Simulation summary

| Crystal | Symmetry | experimental value | Functional | Shear modulus [GPa] | Young's modulus E [GPa] | Poisson's ratio ν | Mass per unit volume [g/cm3] | Bulk modulus B [GPa] | Universal anisotropy index (5G_V/G$_{R}$ + K$_{V}$/K$_{R}$ − 6) |
|---|---|---|---|---|---|---|---|---|---|
| Cr$_{3}$Ni$_{2}$Rh$_{3}$ | Immm | - | DFT (r2SCAN) | 108 | 273 | 0.27 | 9.49 | 196 | 0.76 |
| CoPt$_{2}$Al$_{4}$ | R$\bar{3}$m | - | DFT (r2SCAN) | 86.9 | 220 | 0.27 | 9.02 | 158 | 0.04 |
| Cu$_{2}$Au$_{8}$In | C2/m | - | DFT (r2SCAN) | 21.8 | 62.1 | 0.43 | 16.3 | 140 | 1.4 |
| In | Fddd | In (A6, I4/mmm): shear modulus 3.68 GPa; In (I4/mmm): Young's modulus 10.4 GPa (293 K), bulk modulus 41.1 GPa (300 K); In (distorted cubic close-packed, I4/mmm): density 7.29 g/cm³ (298 K); In (face-centered tetragonal, I4/mmm): Poisson's ratio 0.46 | DFT (r2SCAN) | 6.5 | 18.7 | 0.43 | 7.23 | 41.5 | 1.6 |